DFT results

| crystal | system | theory | remark | result |
|---|---|---|---|---|
| C6H6 adsorbed on W(110) | periodic surface cell of 1.14 square nanometres | RPBE//rev-vdW-DF2 | not checked against measurements | adsorption energy per adsorbate averaged over the adlayer, 0.9 per square nanometre, negative if bound -0.98 eV; adsorption energy per adsorbate averaged over the adlayer, 1.8 per square nanometre, negative if bound -0.87 eV; adsorption energy per adsorbate averaged over the adlayer, 2.6 per square nanometre, negative if bound -0.32 eV; adsorption energy per adsorbate averaged over the adlayer, 3.5 per square nanometre, negative if bound 0.44 eV |
| C6H6 adsorbed on Mo(111) | periodic surface cell of 1.55 square nanometres | rev-vdW-DF2 | not checked against measurements | adsorption energy per adsorbate averaged over the adlayer, 0.6 per square nanometre, negative if bound -1.93 eV; adsorption energy per adsorbate averaged over the adlayer, 1.3 per square nanometre, negative if bound -1.97 eV; adsorption energy per adsorbate averaged over the adlayer, 1.9 per square nanometre, negative if bound -2.02 eV; adsorption energy per adsorbate averaged over the adlayer, 2.6 per square nanometre, negative if bound -1.64 eV |
| an adlayer of NH3 on Al-terminated θ-CuAl2(001) | 1.46 nm² cell | optB88-vdW//rev-vdW-DF2 | not checked against measurements | adsorption energy per adsorbate averaged over the adlayer, 0.7 per square nanometre, negative if bound -0.91 eV; adsorption energy per adsorbate averaged over the adlayer, 2.7 per square nanometre, negative if bound -0.85 eV; adsorption energy per adsorbate averaged over the adlayer, 4.1 per square nanometre, negative if bound -0.75 eV; adsorption energy per adsorbate averaged over the adlayer, 5.5 per square nanometre, negative if bound -0.69 eV |
| N(CH3)3 adlayer on the Al/Co-terminated CoAl(110) surface | periodic surface cell of 0.91 square nanometres | optB88-vdW//rev-vdW-DF2 | not checked against measurements | adsorption energy per adsorbate averaged over the adlayer, 1.1 per square nanometre, negative if bound -1.02 eV; adsorption energy per adsorbate averaged over the adlayer, 2.2 per square nanometre, negative if bound -0.83 eV |
| 1,3-cyclohexadiene on Rh(211) | 1.78 nm² cell, chd: 1,3-cyclohexadiene | rev-vdW-DF2 | not checked against measurements | adsorption energy per adsorbate averaged over the adlayer, 0.6 per square nanometre, negative if bound -2.92 eV; adsorption energy per adsorbate averaged over the adlayer, 1.1 per square nanometre, negative if bound -2.90 eV; adsorption energy per adsorbate averaged over the adlayer, 1.7 per square nanometre, negative if bound -2.86 eV; adsorption energy per adsorbate averaged over the adlayer, 2.2 per square nanometre, negative if bound -2.83 eV; adsorption energy per adsorbate averaged over the adlayer, 3.4 per square nanometre, negative if bound -1.90 eV |
| an adlayer of CH3 on Co/Si-terminated CoSi(100) | 1.17 nm² cell | RPBE//rev-vdW-DF2 | not checked against measurements; the surface itself rearranges | adsorption energy per adsorbate averaged over the adlayer, 11.1 per square nanometre, negative if bound -0.90 eV; adsorption energy per adsorbate averaged over the adlayer, 11.9 per square nanometre, negative if bound -0.75 eV |
| overlayer of PF3 on Si-terminated NiSi2(111) | periodic surface cell of 1.15 square nanometres | r2SCAN+rVV10//rev-vdW-DF2 | not checked against measurements | adsorption energy per adsorbate averaged over the adlayer, 1.7 per square nanometre, negative if bound -0.29 eV; adsorption energy per adsorbate averaged over the adlayer, 2.6 per square nanometre, negative if bound -0.32 eV |
| overlayer of CH3 on Al-terminated Al3Ti(110) | periodic surface cell of 1.4 square nanometres | rev-vdW-DF2 | not checked against measurements | adsorption energy per adsorbate averaged over the adlayer, 0.7 per square nanometre, negative if bound -1.94 eV; adsorption energy per adsorbate averaged over the adlayer, 4.3 per square nanometre, negative if bound -1.98 eV; adsorption energy per adsorbate averaged over the adlayer, 5.7 per square nanometre, negative if bound -1.94 eV |
| an adlayer of N(CH3)3 on Ru(0001) | 1.02 nm² cell | r2SCAN+rVV10//rev-vdW-DF2 | - | adsorption energy per adsorbate averaged over the adlayer, 1.0 per square nanometre, negative if bound -1.56 eV; adsorption energy per adsorbate averaged over the adlayer, 2.0 per square nanometre, negative if bound -1.33 eV; adsorption energy per adsorbate averaged over the adlayer, 2.9 per square nanometre, negative if bound -1.14 eV |
| an adlayer of CO on Ru/Si-terminated CsCl-type RuSi(110) | 0.97 nm² cell | RPBE//rev-vdW-DF2 | not checked against measurements | adsorption energy per adsorbate averaged over the adlayer, 12.3 per square nanometre, negative if bound -0.48 eV |
| an adlayer of NH3 on Ni/Si-terminated NiSi(111) | 1.16 nm² cell | rev-vdW-DF2 | not checked against measurements; at best metastable in rev-vdW-DF2 | adsorption energy per adsorbate averaged over the adlayer, 3.5 per square nanometre, negative if bound -0.76 eV; adsorption energy per adsorbate averaged over the adlayer, 4.3 per square nanometre, negative if bound -0.61 eV; adsorption energy per adsorbate averaged over the adlayer, 5.2 per square nanometre, negative if bound -0.47 eV |
| NH3 adlayer on Si-terminated C54-TiSi2(111) | periodic surface cell of 1.36 square nanometres | r2SCAN+rVV10//rev-vdW-DF2 | not checked against measurements | adsorption energy per adsorbate averaged over the adlayer, 0.7 per square nanometre, negative if bound -0.77 eV; adsorption energy per adsorbate averaged over the adlayer, 2.9 per square nanometre, negative if bound -0.57 eV; adsorption energy per adsorbate averaged over the adlayer, 4.4 per square nanometre, negative if bound -0.46 eV |
| an adlayer of C6H6 on Al-terminated γ-TiAl(110) | 1.83 nm² cell | r2SCAN+rVV10//rev-vdW-DF2 | not checked against measurements; at best metastable in rev-vdW-DF2; a forced packing, past saturation; the program warned about an electronic state; the slab's lower magnetic state isn't used | adsorption energy per adsorbate averaged over the adlayer, 4.4 per square nanometre, negative if bound 1.49 eV |
| adlayer of tmeda on Al/Ni-terminated NiAl(110) | 1.64 nm² cell, tmeda: tetramethylethylenediamine | rev-vdW-DF2 | not checked against measurements | adsorption energy per adsorbate averaged over the adlayer, 0.6 per square nanometre, negative if bound -1.54 eV; adsorption energy per adsorbate averaged over the adlayer, 1.2 per square nanometre, negative if bound -1.38 eV; adsorption energy per adsorbate averaged over the adlayer, 1.8 per square nanometre, negative if bound -1.12 eV; adsorption energy per adsorbate averaged over the adlayer, 2.4 per square nanometre, negative if bound -1.01 eV |
| C6H6 adlayer on the Si-terminated (10-11) surface of hexagonal MoSi2 | periodic surface cell of 1.78 square nanometres | r2SCAN+rVV10//rev-vdW-DF2 | not checked against measurements | adsorption energy per adsorbate averaged over the adlayer, 0.6 per square nanometre, negative if bound -0.52 eV; adsorption energy per adsorbate averaged over the adlayer, 1.1 per square nanometre, negative if bound -0.52 eV; adsorption energy per adsorbate averaged over the adlayer, 1.7 per square nanometre, negative if bound -0.53 eV; adsorption energy per adsorbate averaged over the adlayer, 2.2 per square nanometre, negative if bound -0.54 eV; adsorption energy per adsorbate averaged over the adlayer, 2.8 per square nanometre, negative if bound -0.52 eV; adsorption energy per adsorbate averaged over the adlayer, 3.4 per square nanometre, negative if bound -0.52 eV |
| overlayer of CH3 on Si-terminated Mo5Si3(110) | periodic surface cell of 1.01 square nanometres | RPBE//rev-vdW-DF2 | not checked against measurements; a forced packing, past saturation | adsorption energy per adsorbate averaged over the adlayer, 11.9 per square nanometre, negative if bound -0.91 eV |